DFT results

At the r2SCAN+rVV10//rev-vdW-DF2 level, the reaction Si2Cl6* → SiCl2SiCl3* + Cl* on Si-terminated ZrSi2(021) (axes c < a < b) (remark: the same calculation in rev-vdW-DF2 missed its lab check; DFT didn't follow the whole path) shows a transition-state energy relative to the gas-phase reactant of -0.28 eV. According to r2SCAN meta-GGA, an O atom (bonded to 4 In at 2.08 to 2.39 Å) in amorphous oxide with a metal composition of In:Ga:Zn = 4:1:1 (melt-quench model no. 6, without defects) (remark: such values missed their lab check; a learned potential made the glass; the sign means little, as η is near 1) has a ¹⁷O quadrupolar coupling constant C_Q of -3.20 MHz and an EFG asymmetry parameter η of 0.98. At the r2SCAN+rVV10 level, an isolated Fe adatom at the A step of stepped Re(0001) (square microfacet) (remark: this method missed its lab check on barriers) shows a hop barrier on the terrace at the top of the step of 0.246 eV, an activation energy for adatom hopping along the foot of the step of 0.637 eV, a step-descent barrier by exchange, from the upper step edge of 0.658 eV and an Ehrlich–Schwoebel barrier for exchange (step-descent saddle energy minus terrace saddle energy) of 0.603 eV. According to DD-r2SCAN, a vacancy of O next to interstitial H in α-quartz SiO2 [P3221] (net spin 0 μB at charge +1 and 1 μB at charge 0) (remark: one charge is never the lowest (negative U)) has a configuration-coordinate difference ΔQ between the q = +1 and q = 0 equilibrium geometries of 10.09 amu^½ Å and a max. atomic displacement, +1/0 of 0.84 Å. According to PBE0-D3(BJ)//ωB97X-D3(BJ), the pre-reactive complex for the protonolysis reaction Ta(CH₃)₃Cl₂ + CH₃SH → Ta(CH₃S)(CH₃)₃Cl + HCl in the gas phase (2S+1 = 1) (remark: not checked against measurements) has an enthalpy change from the free reactants at 298 K of -24.1 kJ mol⁻¹. At the HSE06 hybrid DFT level, polar orthorhombic (Pca21) Hf₀.₂₅Zr₀.₇₅O₂ with Sr on 6.25% of the cation sites and compensating vacancies on 3.12% of the O sites (zero external stress, random alloy modelled by one Zr₂₃Hf₇Sr₂O₆₂ SQS) (remark: not checked against measurements) shows a ⟨ε_∞⟩ of 4.50. According to transition-state theory on HSE06-D3(BJ)//r2SCAN+rVV10, the reaction O-H* + BCl3 → O-BCl2* + HCl (first ligand exchange) on hydroxylated m-HfO₂(-111) (2.3 terminal OH, 2.3 bridging OH and 2.3 H₂O nm⁻²) (1.31 nm² surface cell) (remark: r2SCAN+rVV10 missed its lab check on barriers; a lower path may exist; other bonds change too) has a common logarithm of the rate coefficient in s⁻¹ for reaction from the adsorbed state at T = 100 °C of -2.5, a common logarithm of the rate coefficient in s⁻¹ for reaction from the adsorbed state at T = 200 °C of 0.9, a common logarithm of the rate coefficient in s⁻¹ for reaction from the adsorbed state at T = 300 °C of 3.1 and a common logarithm of the rate coefficient in s⁻¹ for reaction from the adsorbed state at T = 400 °C of 4.7. At the r2SCAN meta-GGA level, an O atom (bonded to 3 In at 2.05 to 2.17 Å) in amorphous In2O3 (defect-free, quenched sample 5) (remark: such values missed their lab check; a learned potential made the glass) shows a ¹⁷O quadrupolar coupling constant C_Q of 5.35 MHz and an EFG asymmetry parameter η of 0.27.